Simulation summary

formula	system	theory	remark	length of the hop over the barrier [Å]	largest net move of an atom of the glass in the hop over the barrier [Å]	barrier of that single hop from its shallower side (at coarser settings) [eV]	barrier of that single hop from its deeper side (at coarser settings) [eV]
amorphous MgAl2O4	one triplet O2 molecule, at one cell's bottleneck, in a ring of 4 Al, 1 Mg and 5 O atoms, centred 1.93 Å from the nearest atom of the undisturbed glass, closest contact O to Al 2.22 Å	r²SCAN+rVV10	a learned potential made the glass; bonds of the glass change; the search can miss sites where the gas takes an electron or reacts; for the intact gas, which may also react with the glass; the gas is partly an ion, which semilocal DFT favours; some of the gas's spin passes to the glass; one of the path's saddles is unconfirmed, so the barrier may be too low; a lower path may be missing	1.9	0.6	0.98	1.17